According to DFT (r2SCAN), Cu Σ3(111) GB + O_i (site 3, 3× cell) has a per-defect segregation energy of -0.228 eV, an interfacial energy of the grain boundary of -0.19 J m⁻², a GB expansion e_GB of 0.589 Å and a resistance-area product of 1.906 fΩ m².
According to PET-MAD (a learned potential), a (10-15) ruthenium grain boundary (form 2) containing oxygen impurities in interstitial position 3, on the spacious lattice site and on the compressed lattice site has a per-defect segregation energy of -1.85 eV, an interfacial energy of the grain boundary of -0.939 J m⁻² and a GB expansion e_GB of 1.08 Å.
At the r²SCAN (on a learned potential's structure, grain ang: 12.5, mesh ang: 48, relaxed ang: 8) level, the Cu Σ13(134) GB with interstitial C at site 1 and substitutional C at the small-volume site shows a per-defect segregation energy of -1.25 eV and an interfacial energy of the grain boundary of -0.293 J m⁻².
At the PET-MAD (a learned potential) level, a Σ5(210) boundary in copper modeled in a 2-fold cell with an interstitial sulfur impurity at site 1 shows a per-defect segregation energy of -0.799 eV and a GB expansion e_GB of 0.784 Å.
According to PET-MAD (a learned potential), Mo Σ3(112) GB + S_i (site 1, 2× cell) has a per-defect segregation energy of 0.334 eV, an interfacial energy of the grain boundary of 0.804 J m⁻² and a GB expansion e_GB of 0.670 Å.
At the PET-MAD (a learned potential) level, the Ru (10-11) grain boundary with substitutional S at the tight site shows a per-defect segregation energy of -0.586 eV, an interfacial energy of the grain boundary of -0.313 J m⁻² and a GB expansion e_GB of 0.828 Å.
According to DFT (r2SCAN), a (10-11) ruthenium grain boundary doped with C interstitially in void 3 and substitutionally on the tightly packed Ru site has a per-defect segregation energy of -0.819 eV, an interfacial energy of the grain boundary of -1.42 J m⁻², a GB expansion e_GB of 1.02 Å and a resistance-area product of 0.8124 fΩ m².